Calculated properties

1. Lu2HgS4 (space group No. 227), (311) surface plane: r2SCAN+rVV10 surface energy 0.8 J/m2
2. sodium yttrium bromide (space group No. 12): r2SCAN+rVV10 cell volume per atom 30 A^3/atom
3. Pd2Pt2Se (space group No. 63): r2SCAN formation energy -0.1 eV atom⁻¹
4. YHTe (space group No. 187): r2SCAN+rVV10 formation energy -1.4 eV atom⁻¹
5. BaSrPdAg (space group No. 216): r2SCAN+rVV10 formation energy -0.3 eV atom⁻¹
6. CaMo6Se2S6 (space group No. 148): r2SCAN cell volume per atom 19 A^3/atom
7. Si: the Si(001) surface with 1 Br, 1 Cl, 1 Si and 1 H added, structure b08bd3: r2SCAN E_rel (start = 0) -0.53 eV
8. Cs4LiAlO4 (space group I-4): PBE volumetric mass density 3.59 g/cm3, cohesive energy of the solid 3.74 eV atom⁻¹
9. Cu: the Cu(100) surface with 2 Cu and 1 Si added, structure a9ac6b: PBEsol E_rel (start = 0) -0.62 eV
10. Gd3Y2Pt2Pb (space group No. 42): r2SCAN cell volume per atom 27 A^3/atom
11. V4RuRh2Pt (space group No. 6): r2SCAN cell volume per atom 14 A^3/atom
12. BaAgSb (space group No. 129): r2SCAN+rVV10 volumetric mass density 6.59 g/cm3, formation energy with respect to competing phases 91 meV atom⁻¹, cohesive energy of the solid 3.56 eV atom⁻¹, DOS at EF 0.06 per eV per atom